First-principles data

Q: What does rev-vdW-DF2 give for CH<sub>3</sub>CHCH<sub>2</sub> on Ni(111)?
A: The shortest bond from adsorbate C to surface Ni is 1.99 Å, the longest C-H bond length within the adsorbate is 1.13 Å and the longest C-C bond length within the adsorbate is 1.51 Å.

Q: What does LAK on r2SCAN geometries give for an O atom (bonded to 2 In and 2 Zn; 3.45 Å from the defect) at interstitial H (charge -1; as a hydroxyl; nearest metals Zn at 2.2 Å, In at 2.4 Å, Zn at 2.5 Å, In at 2.6 Å and Zn at 2.6 Å) in amorphous In-Zn-O with In:Zn = 1:3 (remark: such values missed their lab check; a learned potential made the glass; it may ionize in a larger cell; metals trap two of the electrons, and in HSE06 such forms are almost never as stable as charge +1; includes a lasting rearrangement of the glass; the sign means little, as η is near 1)?
A: The quadrupole coupling C_Q of ¹⁷O is -2.92 MHz.

Task: estimate the r2SCAN with semicore states result for an O atom (bonded to 1 Ga and 2 Zn at 1.82 to 1.98 Å) in a-InGaZnO<sub>4</sub> (non-defective cell, melt-quench realization 5) (remark: such values missed their lab check; a learned potential made the glass).
Answer: quadrupole coupling C_Q of ¹⁷O 5.23 MHz

Task: estimate the rev-vdW-DF2 result for SiHI on Cu(111).
Answer: shortest bond from adsorbate Si to surface Cu 2.31 Å, shortest bond from adsorbate I to surface Cu 2.73 Å, Si-H bond length within the adsorbate 1.50 Å and Si-I bond length within the adsorbate 2.66 Å

Task: estimate the ωB97X-D3(BJ) result for gaseous AlMe2(O2CH)⁻ (doublet, anion of: (formato)dimethylaluminium) (remark: the ion is at best metastable).
Answer: Al-C distance (center to ligand) 1.994 Å, Al-O distance (center to ligand) 1.822 Å, C-Al-C angle 111 degrees, smallest C-Al-O angle 116 degrees, largest C-Al-O angle 117 degrees and O-Al-O angle 76 degrees

Q: What does HSE06 on r2SCAN geometries give for an In atom (neighbours O at 2.06, 2.10, 2.12, 2.18, 2.28 and 2.43 Å; nearest metal Ga at 3.15 Å; 4.6 Å from the defect) at an O vacancy (charge +1; the missing O was bonded to 1 In and 2 Ga; nearest metals In at 2.1 Å, Ga at 2.2 Å, Ga at 2.4 Å, Ga at 3.2 Å and In at 3.8 Å) in amorphous In-Ga-Zn oxide (In:Ga:Zn = 3:2:1) (remark: a learned potential made the glass; this form is never the stable one in HSE06)?
A: The net s spin on the atom (in its PAW sphere) is 0.002 electrons, the net p spin on the atom (in its PAW sphere) is 0.001 electrons and the net d spin on the atom (in its PAW sphere) is 0.000 electrons.

Q: What does rev-vdW-DF2 on r2SCAN+rVV10 geometries give for single Ir atom on free-standing ML 1T-ZrS<sub>2</sub> with a top-bottom S vacancy pair at the shortest possible separation (remark: not checked against measurements; the empty opening is metastable; leaving the opening costs more)?
A: The barrier to pass through the sheet from where it lands is 1.54 eV.

Task: estimate the rev-vdW-DF2 result for the band of the symmetric Si-C stretch of CH3 bonded to Si (one mode per cell) at the reacting site after the step Si-H* + SiMe3(NMe2) → Si-SiMe3* + HNMe2 on H–Si(100)(2×1) with one Si–H bond per dimer atom (1.2 nm² per periodic cell) (remark: the product may have lower forms).
Answer: harmonic wavenumber 606 cm-1

Q: What does rev-vdW-DF2 give for SnCl<sub>4</sub> on clean NiAl(110) (1.08 intact molecules per nm²) (remark: partly dissociated, with a bond stretched by over 18%; at best metastable, as a reacted form is lower in r2SCAN+rVV10)?
A: The shortest bond from adsorbate Sn to surface Ni is 2.64 Å.

Q: What does transition-state theory on r2SCAN+rVV10 give for the reaction Ru(EtCp)2 → C14H17Ru* + H* (by C-H scission; Ru(EtCp)2 = bis(ethylcyclopentadienyl)ruthenium) at a full inhibitor layer of ethanol (bound by EtOH → C2H5O* + ½ H2; 5.7 per nm²), less one molecule per cell, on pristine Ru(0001) (at a gas pressure of 10 Pa, in a 1.57 nm² simulation cell) (remark: not checked against measurements; an unconfirmed saddle; assumes that the H is carried off; the inhibitors move aside, over an unknown barrier; with estimated vibrations)?
A: The log10 of the net rate per site in s⁻¹, ignoring competing reactions (150 °C) is 0.2, the log10 of the net rate per site in s⁻¹, ignoring competing reactions (250 °C) is -0.2 and the log10 of the net rate per site in s⁻¹, ignoring competing reactions (350 °C) is -0.4.

Q: What does LAK on r2SCAN geometries give for an O atom (bonded to 4 In; 3.04 Å from the defect) at an O vacancy (charge 0; the missing O was bonded to 3 In; nearest metals In at 1.7 Å, In at 2.1 Å, In at 2.3 Å, In at 3.3 Å and In at 4.0 Å) in a-In<sub>2</sub>O<sub>3</sub> (remark: such values missed their lab check; a learned potential made the glass; the structure isn't a minimum in HSE06; it may ionize in a larger cell)?
A: The quadrupole coupling C_Q of ¹⁷O is -1.34 MHz.

Q: What does r2SCAN+rVV10 give for a free-standing Hf<sub>0.5</sub>Zr<sub>0.5</sub>O<sub>2</sub> slab (parent phase: monoclinic P21/c, orientation: (101), cation layers: 7) (bare, with alternating planes of hafnium and zirconium) (remark: not checked against measurements; the k-mesh can miss a band edge)?
A: The electron affinity (from the bulk band edge, mean of both faces) is 2.02 eV.

Task: estimate the r2SCAN ΔSCF on r2SCAN+rVV10 geometries result for a Cl atom (in Cl3Hf; bonded to Hf, and to 2 Mo of the surface) of the adsorbed product of the step HfCl4 → HfCl3* + Cl* on Mo(110), with half a layer of O in threefold hollows (2×1) (coverage 0.89 per nm²) (remark: not checked against measurements; the product may have lower forms).
Answer: core-level Cl 2p3/2 binding-energy shift (relative to Cl bonded to Hf in gaseous HfCl4, after adding the adsorbate-free surface's work function) -2.24 eV, initial-state part of the Cl 2p3/2 shift (relative to Cl bonded to Hf in gaseous HfCl4, after adding the adsorbate-free surface's work function) 0.37 eV and final-state (screening) part of the Cl 2p3/2 shift (relative to Cl bonded to Hf in gaseous HfCl4, after adding the adsorbate-free surface's work function) -2.61 eV

Task: estimate the rev-vdW-DF2 on r2SCAN+rVV10 geometries result for the reaction Si-O + HF → Si-F + H-O of one molecule with one Si-O bond in densified amorphous SiO2 (at one 1.63 Å bond picked as typical, with the attacked Si bonded to 4 O, and the leaving O to 2 Si at an angle of 148° to the bond) (remark: the same calculation in r2SCAN+rVV10 missed its lab check on reaction energies; the glass is a bond-switching model).
Answer: reaction energy (from the free gas and the empty glass, negative if favourable) 0.43 eV

Task: estimate the PBE0-D3(BJ)//ωB97X-D3(BJ) result for the gas-phase dissociative ionization e⁻ + BCl3(OMe2) → BCl2(OMe2) + Cl⁺ + 2 e⁻ (remark: not checked against measurements).
Answer: thermochemical threshold energy at 0 K 17.80 eV

Task: estimate the ωB97M-V/SMD//B3LYP-D4 result for Ge-O bond breaking by F⁻(aq) in GeO<sub>2</sub> modeled as a GeCl(OH)<sub>2</sub>-OGeH<sub>3</sub> cluster (associative pathway, 3 additional explicit waters, etchant concentration 1 mol/L) (remark: this method missed its lab check).
Answer: gas-phase electronic part of the Gibbs energy barrier at 25 °C 84.1 kJ/mol, continuum solvation part of the Gibbs energy barrier at 25 °C -23.6 kJ/mol, zero-point part of the Gibbs energy barrier at 25 °C -6.3 kJ/mol, thermal enthalpy part of the Gibbs energy barrier at 25 °C -6.5 kJ/mol and entropic (-TΔS) part of the Gibbs energy barrier at 25 °C 14.8 kJ/mol

Task: estimate the PBEsol on r2SCAN geometries result for dissolved Mo in TiN (space group Fm-3m) (rich limits set by the pure elements or spontaneous vacancies, ignoring other compounds) (remark: the same calculation in r2SCAN missed its lab check).
Answer: equilibrium activation energy of diffusion by Ti vacancies, from its most stable site (Ti-rich) 6.83 eV and equilibrium activation energy of diffusion by Ti vacancies, from its most stable site (N-rich) 4.30 eV

Task: estimate the RPBE//r2SCAN+rVV10 result for the reaction SiH4(g) → SiH3* + H* (dissociative adsorption) at the two atoms of one dimer (bare Si and bare Si) on clean Si(001)-(2×1) with one top-layer Ga neighbour that is not bonded to the reaction site, at the nearest like site (in-plane supercell area 2.36 nm²) (remark: r2SCAN+rVV10 missed its lab check on barriers).
Answer: activation barrier (from the adsorbed state) 0.20 eV, transition-state energy (relative to the separated reactants) 0.35 eV, reverse barrier 2.06 eV and overall barrier (largest rise from any state to a later one) 0.35 eV

Q: What does optB88-vdW on rev-vdW-DF2 geometries give for an ordered monolayer of the phosphonic acid C11H26NO3P (R-PO(OH)2 → RPO3H* + H*, R = 11-aminoundecyl, H* on a surface anion) on bare monoclinic HfO2(-111) (4.58 molecules per nm², 2 per cell) (remark: not checked against measurements; a proton has passed between the heads, so the equation gives their average form)?
A: The reaction energy per molecule (from the uncoated surface and the gas, negative if favourable) is -4.08 eV.

Task: estimate the ωB97M-V//ωB97X-D3(BJ) result for the gas-phase dissociative electron attachment e⁻ + AlCl3(SMe2) → AlCl2(SMe2)⁻ (as loosely held pieces) + Cl (remark: not checked against measurements).
Answer: thermochemical threshold energy at 0 K 3.50 eV

Task: estimate the r2SCAN+rVV10 result for the band of the bend of GeH bonded to three Si (mixed with the bend of GeH bonded to two Ge and Si; 2 modes per cell) on Si0.5Ge0.5(100), with OH on each dimer's Si and H on its Ge, on alternate sides of the row (1.2 nm² per periodic cell) (remark: one random arrangement of the alloy).
Answer: harmonic wavenumber (intensity-weighted mean) 562 cm-1 and harmonic wavenumber with D in place of H 403 cm-1

Q: What does B2GP-PLYP-D3(BJ)//ωB97X-D3(BJ) give for dissociative electron capture by VS yielding V⁻ + S in the gas phase (remark: not checked against measurements)?
A: The thermochemical threshold energy at 0 K is 3.79 eV.

Task: estimate the a collision-limit estimate on ωB97M-V//PBE0-D3(BJ) result for the gas-phase reaction InHI2 → InI2 + H (remark: not checked against measurements).
Answer: log10 of an upper bound on the high-pressure rate constant in s⁻¹ (200 °C) -13.2, log10 of an upper bound on the high-pressure rate constant in s⁻¹ (300 °C) -8.0 and log10 of an upper bound on the high-pressure rate constant in s⁻¹ (400 °C) -4.4

Task: estimate the PBEsol result for a coherently strained 2 ML Nb overlayer on W(110) (remark: the added element's arrangement is assumed).
Answer: work function 4.75 eV